First-principles data

## Mg3Ag3Au2 (Pmmm), (112) surface
r2SCAN results
surface energy: 0.92 J/m2